DFT results

Q: What does r2SCAN give for Pd2I3Br [C222_1]?
A: The heat of formation is -0.33 eV per atom.